{"compound": "tetragonal CuTa2", "space_group": "No. 139", "method": "PBEsol", "remark": "doubtful: the cell is unstable against strain in DFT", "elastic constant C11 [GPa]": 304.0, "elastic constant C12 [GPa]": 153.9, "elastic constant C13 [GPa]": 141.5, "elastic constant C33 [GPa]": 293.2, "elastic constant C44 [GPa]": 75.19}
{"compound": "orthorhombic GeZr3C3Sn", "space_group": "No. 38", "method": "PBEsol", "density [g/cm³]": 5.615, "mean distance to the nearest neighbour [Å]": 2.233, "lattice constant a [Å]": 3.547, "lattice constant b [Å]": 7.668, "lattice constant c [Å]": 10.89, "mean distance from the Zr site to its first shell of neighbours [Å]": 2.185}
{"compound": "CaIn2Cl4", "space_group": "C2/m", "method": "r²SCAN", "remark": "doubtful", "mean electron mass [m_e]": 0.66}
{"compound": "In4Sb3Bi", "space_group": "Amm2", "method": "PBEsol", "remark": "without LO-TO splitting", "top optical phonon [cm-1]": 169}
{"compound": "Ruddlesden-Popper Zn2K3F7", "method": "HSE06", "calculated band gap [eV]": 6.6}
{"compound": "tetragonal NiRb2Br5", "space_group": "No. 107", "system": "on the lattice of Cs2NiBr5", "method": "PBEsol", "lowest optical phonon at the zone centre (negative if imaginary) [cm⁻¹]": 25.83}
{"compound": "monoclinic NiCo2Ge3", "space_group": "No. 12", "method": "PET-OMat-S (machine-learned potential)", "bulk modulus [GPa]": 139}
{"compound": "rhombohedral BiAsSe3", "space_group": "No. 160", "system": "at 3 GPa", "method": "r2SCAN+D3(BJ)", "remark": "without LO-TO splitting", "top optical phonon [cm-1]": 228}
{"compound": "monoclinic ordered Ge0.25Si0.75", "space_group": "No. 12", "method": "LDA", "volume [Å³/atom]": 20}
{"compound": "monoclinic Ag2SrSiSTe3", "space_group": "No. 8", "method": "r²SCAN", "volume [Å³/atom]": 30}
{"compound": "antiperovskite Mg3NBi", "system": "at 10 GPa", "method": "r²SCAN", "lowest optical phonon at the zone centre (negative if imaginary) [cm⁻¹]": 169.2, "mean lattice thermal conductivity at 300 K [W/(m K)]": 10.98, "mean lattice thermal conductivity at 300 K with a single isotope of each element [W/(m K)]": 11.33}
{"compound": "cubic Zn2AuHf", "space_group": "No. 216", "method": "HSE06", "density of states within about 0.2 eV of the Fermi level [states/eV per atom]": 0.291, "mean Fermi velocity [10⁵ m/s]": 8.190}